First-principles data

GGA-PBEsol predicts that a (10-10) slab of CaTaN2 (calcium tantalum nitride) (R-3m, #166) (9.1 Å film) has a surface energy of 2.43 J m⁻². GGA-PBEsol gives Ni3CuAl2 intermetallic (Cmmm, #65) a lowest optical phonon frequency at Γ (imaginary shown as negative) of 145.4 1/cm. r²SCAN gives LaCrSe3 (lanthanum chromium selenide) (Pnma, #62) (remark: doubtful: so small a gap may close between the k-points) a computed energy gap of 0.07 eV. SevenNet-l3i5 (machine-learned potential) gives Sc3Zn2Ga intermetallic (P4/mmm, #123) a lowest optical phonon frequency at Γ (imaginary shown as negative) of 84.99 1/cm. r²SCAN gives a (010) slab of SnGe3 (tin germanide) (Pmm2, #25) (13.7 Å film, hydrogen-capped) a N(E) within ~0.2 eV of E_F of 0.018 states/eV per atom and a surface energy referenced to the bulk and molecular H2 of 0.336 J m⁻². r²SCAN predicts that Zr2Ir2FeCo intermetallic (C2/m, #12) has a N(E) within ~0.4 eV of E_F of 0.781 states/eV per atom, a DOS spin polarization near E_F of -21.72 %, a maximum local spin moment of 2.819 Bohr magnetons and a ΔH_mix relative to ZrIrCo (Imma) and ZrIrFe (Imma) of -41.76 meV per atom. DSH gives a neutral I vacancy (next to 2 Ga, 3 K and 1 Na) in K2NaGaI4 (P2/m) (32-atom cell) a computed maximum gap around the Fermi energy of 2.208 eV, a computed HOMO-LUMO energy gap ΔE_HL of 2.034 eV, a total spin magnetic moment of the cell of 1 Bohr magnetons and a maximum local spin moment of 0.223 Bohr magnetons. r²SCAN gives the (010) surface of VTaO4 (P21/c) (9.4 Å film) a computed energy gap of 0.41 eV.